{"formula": "Hf1 N6 Nb1 Ti4", "sg": "Pm, monoclinic", "xc": "r2SCAN", "lattice constant a [Å]": 5.299, "lattice constant b [Å]": 3.054, "lattice constant c [Å]": 7.480}
{"formula": "cadmium sulphide", "sg": "R3m, rhombohedral", "case": "(11-20)-oriented surface, 8.2 Å film", "xc": "Stillinger-Weber (force field)", "surface energy [J/m²]": 0.9}